Simulation summary

| Compound | Space group | Theory | dip position in the reflection spectrum [nm] | Reflectivity at the dip [%] |
|---|---|---|---|---|
| orthorhombic Bi2 Ca1 In2 | Cmcm | r2SCAN+rVV10 | 420 | 66 |
| tetragonal Al3 Cu12 Zn1 | P4/mmm | r2SCAN | 520 | 39 |
| tetragonal Ba2 Nb5 O9 | P4/mmm | r2SCAN | 450 | 22 |
| orthorhombic Ag1 La1 Pd1 | Pnma | r2SCAN | 460 | 40 |
| orthorhombic Al1 Ca4 Si3 | Pmm2 | r2SCAN | 390 | 40 |
| Cs3NaPb2F9 | P-3m1 | r2SCAN | 550 | 4 |
| CaNiRhGe2 | I-4m2 | r2SCAN | 510 | 39 |
| Y6SiS5 | C2/m | r2SCAN | 600 | 14 |